Simulation summary

With B2GP-PLYP-D3(BJ)//ωB97X-D3(BJ), we obtain for dissociative electron attachment to gas-phase W(O)H yielding WH⁻ + O (remark: not checked against measurements; spin-contaminated) a thermochemical onset at 0 K of 6.53 eV.

With HISS, we obtain for an interstitial H2O (molecular or as 2 OH) in a-In-Ga-Zn-O with In:Ga:Zn = 1:4:1 (at a site beside a void where it rests at charge 0 as two hydroxyls, with O bonded to Ga at 1.97 Å, In at 2.19 Å, and O bonded to Ga at 1.97 Å, Ga at 2.04 Å, Zn at 2.44 Å) (remark: a learned potential made the glass; not checked against measurements, and a related check on crystals missed; one site in one model; includes a lasting rearrangement of the glass) an energy difference ΔE (two hydroxyls minus intact molecule) of -0.24 eV.

With ωB97M-V//ωB97X-D3(BJ), we obtain for the gas-phase ion-pair formation e⁻ + MoMeCl2 → MoMeCl⁺ + Cl⁻ + e⁻ (remark: not checked against measurements) a thermochemical onset at 0 K of 8.47 eV.

Calculations on C2H6 on a Si(100)-(2×1) slab whose dimers each hold one OH and one H, with all OH on the same side of the row (non-dissociative adsorption, θ = 0.85 nm⁻²) with RPBE-D3//r²SCAN+rVV10 (remark: not checked against measurements) yield an adsorption energy E_ads (negative = exothermic) of -0.20 eV.

Calculations on upward diffusion of subsurface carbon at the Al/Sc-terminated (111) facet of Al3Sc (1.1 C atoms/nm², from the lowest-energy site at a depth of 2.15–4.3 Å to the lowest-energy site within 2.15 Å below the surface) with rev-vdW-DF2 + harmonic transition-state theory (remark: not checked against measurements; run without spin, though it may be magnetic) yield a log₁₀ k (T = 200 °C, k in s⁻¹) of -4.7, a log₁₀ k (T = 300 °C, k in s⁻¹) of -1.6 and a log₁₀ k (T = 400 °C, k in s⁻¹) of 0.6.

Calculations on the gas-phase ion-pair formation e⁻ + Hnacnac → CH3NHCCHC(CH3)NCH3⁺ + CH3⁻ + e⁻ (parent molecule: N,N'-dimethyl-2,4-pentanediimine (enamine)) with r²SCAN-D4//ωB97X-D3(BJ) (remark: not checked against measurements) yield a thermochemical onset at 0 K of 10.13 eV.

Calculations on H2 adsorbed on a full inhibitor layer of pyrrole (bound by pyrrole → C4H4N* + ½ H2; 4.0 per nm²) on bare Cu(111) (1.48 nm² cell, gas at 10 Pa) with transition-state theory on optB88-vdW//r²SCAN+rVV10 (remark: r2SCAN+rVV10 missed its lab check on layers' densities and losses) yield a log10 θ_mol,eq (fractional, non-reactive) at 250 °C of -6.8.

Calculations on the gas-phase electron-impact dissociative ionization Si(O)H(OH) + e⁻ → H⁺ + SiO(OH) + 2e⁻ with PBE0-D3(BJ)//ωB97X-D3(BJ) (remark: not checked against measurements) yield a thermochemical onset at 0 K of 17.20 eV.